Simulation summary

Formula & Symmetry & Functional & Remark & Electron effective mass [m_e] \\
\hline
InBNAs & Amm2, #38 & r²SCAN+rVV10 & - & 0.25 \\
TiCdTeO6 & P312, #149 & r²SCAN & - & 0.52 \\
Be2Si2BiSb3 & C2, #5 & GGA-PBEsol & doubtful: the gap is so narrow that the bands may be inverted & 0.30 \\
Cd2SnTl2Te4 & C2/m, #12 & optB88-vdW & - & 0.17 \\
WYN3 & Pm, #6 & GLLB-SC & - & 0.45 \\
GaAgGeSe4 & I-4, #82 & GGA-PBEsol & - & 0.13 \\
PbSbNO2 & Ima2 & GGA-PBEsol & doubtful: the gap is so narrow that the bands may be inverted & 1.21 \\
MoScN3 & Pmc21, #26 & LDA & - & 0.87 \\
Sr3In4O9 & R3 & TASK & - & 0.35 \\
Ca4Li2PNSe2 & I4/mmm, #139 & GGA-PBEsol & - & 0.25 \\
Bi2ZnK2Cs2 & R-3m, #166 & LDA & - & 0.19 \\
Sc2Zn3O6 & R3m, #160 & LDA & - & 0.32 \\
BeGePAs & I212121, #24 & r²SCAN & - & 0.33 \\
Al6GaP7 & R3m, #160 & LDA & - & 0.32 \\
NaAu3HfTe4 & P-43m & MS1 & - & 0.12 \\
RaAl2Br6 & R3 & r²SCAN+D3(BJ) & - & 1.85 \\
Sc2MgSe4 & R-3m, #166 & r²SCAN+rVV10 & - & 2.23 \\
ZnRb4As2 & R-3m, #166 & GGA-PBEsol & - & 0.23 \\
RhLaLiSb & F-43m, #216 & LDA & - & 0.43 \\
NbVMoO8 & Cm & r²SCAN & - & 1.19 \\
ordered PbSe0.2Te0.8 & R-3m, #166 & r²SCAN & doubtful & 0.17 \\
PbBa2F6 & Immm, #71 & r²SCAN+SOC & - & 1.42 \\
ordered Mg0.6Zn0.4O & R-3m, #166 & LDA & - & 0.30 \\
PoSe2 & C2/m, #12 & HSE06+D3(BJ) & doubtful & 0.11 \\